Simulation summary

AgRh₂Ba₅ in I4/mcm by r2SCAN => reflectance at 450 nm 52 %, reflectance at 550 nm 49 %, reflectance at 633 nm 53 %, reflectance at 650 nm 52 %
Ca2Au3GaGe4 in P-4m2 by r2SCAN => reflectance at 450 nm 51 %, reflectance at 550 nm 52 %, reflectance at 633 nm 56 %, reflectance at 650 nm 56 %
Au₂Mg₈Ge in Immm by r2SCAN => reflectance at 450 nm 69 %, reflectance at 550 nm 65 %, reflectance at 633 nm 58 %, reflectance at 650 nm 56 %
Ga₄CuPdY₂ in Amm2 by r2SCAN => reflectance at 450 nm 51 %, reflectance at 550 nm 53 %, reflectance at 633 nm 57 %, reflectance at 650 nm 58 %
Zr2Ir5AlB2 in P4/mbm by r2SCAN => reflectance at 450 nm 46 %, reflectance at 550 nm 49 %, reflectance at 633 nm 46 %, reflectance at 650 nm 48 %
In₂Pd₄MgSc in R3̄m by r2SCAN => reflectance at 450 nm 43 %, reflectance at 550 nm 48 %, reflectance at 633 nm 51 %, reflectance at 650 nm 52 %
Rh₂Sr₂P in C2/c by r2SCAN => reflectance at 450 nm 41 %, reflectance at 550 nm 52 %, reflectance at 633 nm 53 %, reflectance at 650 nm 53 %
YZn2 in Fd-3m by r2SCAN => reflectance at 450 nm 42 %, reflectance at 550 nm 63 %, reflectance at 633 nm 67 %, reflectance at 650 nm 69 %
AlRh₆Sc₅ in Immm by r2SCAN => reflectance at 450 nm 32 %, reflectance at 550 nm 44 %, reflectance at 633 nm 55 %, reflectance at 650 nm 57 %
Ni₂FeCr in I4̄m2 by r2SCAN => reflectance at 450 nm 63 %, reflectance at 550 nm 64 %, reflectance at 633 nm 64 %, reflectance at 650 nm 64 %
NbRh₂Ge in I4/mmm by r2SCAN => reflectance at 450 nm 54 %, reflectance at 550 nm 52 %, reflectance at 633 nm 53 %, reflectance at 650 nm 52 %
Mg₁₄YLa in P6̄m2 by r2SCAN => reflectance at 450 nm 73 %, reflectance at 550 nm 77 %, reflectance at 633 nm 78 %, reflectance at 650 nm 79 %
Ca2AgGa7 in P-4m2 by r2SCAN => reflectance at 450 nm 62 %, reflectance at 550 nm 57 %, reflectance at 633 nm 59 %, reflectance at 650 nm 59 %
InAu₁₁Y in C2/m by r2SCAN => reflectance at 450 nm 49 %, reflectance at 550 nm 67 %, reflectance at 633 nm 73 %, reflectance at 650 nm 73 %
Nb₂Se₂S in P2₁/m by r2SCAN => reflectance at 450 nm 37 %, reflectance at 550 nm 37 %, reflectance at 633 nm 38 %, reflectance at 650 nm 38 %
PdNb₂Se₂S₄ in C2/m by r2SCAN+rVV10 => reflectance at 450 nm 37 %, reflectance at 550 nm 35 %, reflectance at 633 nm 35 %, reflectance at 650 nm 35 %
Ru₃ThC in Pm3̄m by r2SCAN => reflectance at 450 nm 46 %, reflectance at 550 nm 44 %, reflectance at 633 nm 45 %, reflectance at 650 nm 45 %
Ga₂Sr₂Si in C2/m by r2SCAN => reflectance at 450 nm 44 %, reflectance at 550 nm 47 %, reflectance at 633 nm 45 %, reflectance at 650 nm 45 %
InZn₂Sr₃ in P4/mmm by r2SCAN => reflectance at 450 nm 63 %, reflectance at 550 nm 63 %, reflectance at 633 nm 61 %, reflectance at 650 nm 61 %
Hf₅GaS₈ in C2/m by r2SCAN => reflectance at 450 nm 24 %, reflectance at 550 nm 22 %, reflectance at 633 nm 27 %, reflectance at 650 nm 29 %
Ca3Rh4Sb4 in Immm by r2SCAN => reflectance at 450 nm 44 %, reflectance at 550 nm 45 %, reflectance at 633 nm 44 %, reflectance at 650 nm 45 %
BiInPd₅ in P4/mmm by r2SCAN => reflectance at 450 nm 59 %, reflectance at 550 nm 65 %, reflectance at 633 nm 69 %, reflectance at 650 nm 69 %
Ni₂BaP₃ in Cmcm by r2SCAN => reflectance at 450 nm 31 %, reflectance at 550 nm 48 %, reflectance at 633 nm 52 %, reflectance at 650 nm 52 %
ordered Ta₀.₂₅Nb₀.₇₅Mo₂ in Immm by r2SCAN => reflectance at 450 nm 60 %, reflectance at 550 nm 55 %, reflectance at 633 nm 58 %, reflectance at 650 nm 59 %